Calculated properties

F<sub>6</sub>InRb<sub>2</sub>Sc(110) (space group Fm-3m) was studied in r²SCAN (remark: perhaps lowered by a distortion), where its surface formation energy equals 0.13 J/m².

Within r²SCAN, orthorhombic strontium hafnate(100) (space group Pnma) is found to have a surface formation energy of 1.45 J/m².

Within r2SCAN+rVV10, As<sub>4</sub>Te<sub>4</sub>(140) (space group P2<sub>1</sub>/c) is found to have a surface formation energy of 0.22 J/m².

The (11-22) surface of Nb6Mn6ZnGaSi4 (space group P-62m) was studied in r²SCAN, where its surface formation energy equals 2.04 J/m².

The (10-1) surface of Mn4IrGa (space group P21/m) was studied in r²SCAN, where its surface formation energy equals 1.64 J/m².

Within r²SCAN, Co<sub>3</sub>Pd<sub>2</sub>V(001) (space group C2/m) is found to have a surface formation energy of 1.85 J/m².

Within r²SCAN, the (111) surface of OsGaAl (space group Fdd2) (remark: may be polar) is found to have a surface formation energy of 2.07 J/m².

The (103) surface of MnFe2O4 (space group P4122) was studied in r2SCAN+U (remark: may be polar), where its surface formation energy equals 1.26 J/m².